{"formula": "orthorhombic Ti3Zn2Sn", "sg": "#65", "xc": "r2SCAN meta-GGA", "energy of formation [eV/atom]": -0.31}
{"formula": "triclinic C11H10CuN4O5", "sg": "#2", "xc": "r2SCAN+rVV10", "electrons per atom (filled shells, N 2p)": 3.7, "band centre from the valence band top (filled shells, N 2p) [eV]": -4.96, "electrons per atom (filled shells, H 1s)": 0.6, "band centre from the valence band top (filled shells, H 1s) [eV]": -6.55}
{"formula": "tetragonal Cs3U2SCl10", "sg": "#139", "xc": "r2SCAN+U", "mean Bader basin volume (Cs) [Å³]": 39.3, "mean Bader basin volume (U) [Å³]": 18.3, "mean Bader basin volume (S) [Å³]": 36.7, "mean Bader basin volume (Cl) [Å³]": 34.4}
{"formula": "cubic TiFeRhSn", "sg": "#216", "xc": "r2SCAN meta-GGA", "interband ε2 (3 eV)": 17, "interband ε2 (5 eV)": 10}
{"formula": "SrMnF6", "sg": "P-31c", "xc": "r2SCAN+U shifted to the HSE06 gap", "refractive index at long wavelengths": 1.55, "electronic permittivity": 2.42, "refractive index at 589 nm": 1.57, "birefringence at long wavelengths": 0.008, "birefringence at 589 nm": 0.009, "Abbe number": 41}
{"formula": "Sr2IrAu3Sn4", "sg": "P-4m2", "xc": "r2SCAN meta-GGA", "field gradient Vzz (Sr) [×10²¹ V/m²]": -1.10, "field gradient's asymmetry (Sr)": 0.20, "quadrupole coupling size (Sr) [MHz]": 8.10, "highest NQR line (Sr) [MHz]": 1.34}
{"formula": "orthorhombic PuPO", "sg": "#63", "xc": "r2SCAN meta-GGA", "volume [Å³/atom]": 16.5}
{"formula": "cubic BiCu3O4", "sg": "#223", "xc": "r2SCAN+U", "electrons per atom (filled shells, Bi 6s)": 1.8, "band centre from the Fermi level (filled shells, Bi 6s) [eV]": -9.61, "electrons per atom (filled shells, Bi 6p)": 1.3, "band centre from the Fermi level (filled shells, Bi 6p) [eV]": -5.48, "electrons per atom (filled shells, Cu 3d)": 9.4, "band centre from the Fermi level (filled shells, Cu 3d) [eV]": -4.07}
{"formula": "cubic MnRuIrGe", "sg": "#216", "xc": "r2SCAN meta-GGA", "shear modulus [GPa]": 106, "Young's modulus [GPa]": 277, "Poisson ratio": 0.31, "density [g/cm³]": 12.8, "hydrostatic bulk modulus [GPa]": 239, "universal anisotropy index": 0.05}
{"formula": "orthorhombic UTiNb2O10", "sg": "#70", "xc": "r2SCAN shifted to the HSE06 gap", "onset of direct absorption at 1 per μm [eV]": 4.22, "theoretical onset above band gap [eV]": 0.10, "onset of direct absorption at 10 per μm [eV]": 4.67, "direct absorption at 589 nm [per μm]": 0.00, "efficiency of an ideal solar cell 0.5 μm thick by direct absorption [%]": 0.0}
{"formula": "tetragonal Cu2InBSe4", "sg": "#82", "xc": "HSE06 hybrid DFT", "theoretical least direct gap [eV]": 1.72, "theoretical band gap with spin-orbit coupling [eV]": 1.66}
{"formula": "tetragonal RuRhPt", "sg": "#107", "xc": "r2SCAN meta-GGA", "absorption of a small sphere in water (400 to 700 nm) [μm²/μm³]": 6.6, "absorption of a small sphere in water (700 to 1350 nm) [μm²/μm³]": 1.5}
{"formula": "orthorhombic Sr4Pd3Ag", "sg": "#25", "xc": "r2SCAN meta-GGA", "colour CIELAB (L*)": 75, "colour CIELAB (a*)": 2, "colour CIELAB (b*)": 4, "colour CIELAB (C*)": 5}
{"formula": "Tl2U3SbO12", "sg": "C2/m", "xc": "r2SCAN+U", "electrons per atom (filled shells, Tl 6s)": 1.9, "band centre from the valence band top (filled shells, Tl 6s) [eV]": -3.76, "electrons per atom (filled shells, Tl 6p)": 0.4, "band centre from the valence band top (filled shells, Tl 6p) [eV]": -3.03, "electrons per atom (filled shells, U 6d)": 1.6, "band centre from the valence band top (filled shells, U 6d) [eV]": -4.02}
{"formula": "monoclinic BaGaSbS4", "sg": "#11", "xc": "r2SCAN+rVV10", "mean electron mass [m_e]": 1.20}
{"formula": "trigonal NbV8W3", "sg": "#156", "xc": "r2SCAN meta-GGA", "unscreened plasma energy of free electrons [eV]": 3.32, "least unscreened plasma energy over polarisations [eV]": 2.80, "lowest plasmon [eV]": 22.64, "sunlight absorbed by an opaque piece [%]": 39, "daylight through a 10 nm film [%]": 11, "width of hyperbolic range [eV]": 0.00}
{"formula": "rhombohedral Na3Y3NpTe8", "sg": "#166", "xc": "r2SCAN+rVV10", "effective density of valence states at 300 K [per cm³]": 2.6e+19, "distance to the next valence band of its spin [eV]": 0.00, "distance to the valence top of the other spin [eV]": 0.18}
{"formula": "hexagonal Zr3IrPt2Al3", "sg": "#189", "xc": "r2SCAN meta-GGA", "theoretical band gap with spin-orbit coupling [eV]": 0.00}
{"formula": "rhombohedral PbPd(BO3)2", "sg": "#148", "xc": "r2SCAN meta-GGA", "theoretical least direct gap with spin-orbit coupling [eV]": 1.82}
{"formula": "monoclinic K2LaSbTe4", "sg": "#10", "xc": "r2SCAN+rVV10 shifted to the HSE06 gap", "refractive index at long wavelengths": 2.97, "electronic permittivity": 8.79, "refractive index at 589 nm": 3.89, "birefringence at long wavelengths": 0.383, "birefringence at 589 nm": 1.103, "onset of direct absorption at 1 per μm [eV]": 2.01}
{"formula": "orthorhombic CaMg2Pt", "sg": "#63", "xc": "r2SCAN meta-GGA", "electrons per atom (filled shells, Pt 5d)": 9.5, "band centre from the Fermi level (filled shells, Pt 5d) [eV]": -3.28}
{"formula": "hexagonal Ti2Co3Si", "sg": "#194", "xc": "r2SCAN meta-GGA", "magnetisation [T]": 0.019, "spin polarisation at Fermi level [%]": -8}
{"formula": "CrPd6Ag", "sg": "P4/mmm", "xc": "r2SCAN meta-GGA", "remark": "metallic, and in good metals electrons carry most of the heat", "bulk over shear modulus": 3.22, "longitudinal sound speed [km/s]": 4.59, "transverse sound speed [km/s]": 2.15, "mean sound speed [km/s]": 2.42, "Debye temperature [K]": 292, "minimum lattice thermal conductivity [W/(m K)]": 0.81}
{"formula": "trigonal PtTeS", "sg": "#156", "xc": "r2SCAN+rVV10", "mean Bader charge (Pt) [e]": -0.06, "mean Bader charge (Te) [e]": 0.53, "mean Bader charge (S) [e]": -0.47}
{"formula": "monoclinic YCoB5O10", "sg": "#14", "xc": "r2SCAN+U", "elastic constant (C46) [GPa]": -13.6}
{"formula": "orthorhombic La2Ga3Ge", "sg": "#69", "xc": "r2SCAN meta-GGA", "reflectance (450 nm) [%]": 44, "reflectance (550 nm) [%]": 44, "reflectance (633 nm) [%]": 57, "reflectance (650 nm) [%]": 59}
{"formula": "monoclinic Rb2OsBr4F2", "sg": "#12", "xc": "r2SCAN+rVV10", "energy above hull [meV/atom]": 8, "cohesive energy [eV/atom]": 3.56, "density [g/cm³]": 4.78, "formation energy with spin-orbit coupling [eV/atom]": -1.572}
{"formula": "FrLuSe2", "sg": "R-3m", "xc": "r2SCAN+rVV10", "distance to the next valence band [eV]": 0.00}
{"formula": "hexagonal GdCd2", "sg": "#191", "xc": "r2SCAN meta-GGA", "plasma frequency [eV]": 4.24, "rms Fermi velocity [×10⁵ m/s]": 5.26, "resistivity times mean free path [×10⁻¹⁶ Ω m²]": 15.1, "lowest plasma frequency [eV]": 3.79, "highest plasma frequency [eV]": 5.03, "resistivity times mean free path along best axis [×10⁻¹⁶ Ω m²]": 11.3}
{"formula": "tetragonal Ce2S5", "sg": "#137", "xc": "HSE06 hybrid DFT", "sizes of the largest moments within atomic spheres (Ce) [μB]": 0.83}
{"formula": "Mn2Pd8As", "sg": "Immm", "xc": "r2SCAN meta-GGA", "largest spin moment within a sphere [μB]": 4.20}
{"formula": "triclinic C11H19NO", "sg": "#2", "xc": "HSE06 hybrid DFT", "theoretical least direct gap [eV]": 4.09, "theoretical band gap with spin-orbit coupling [eV]": 3.99}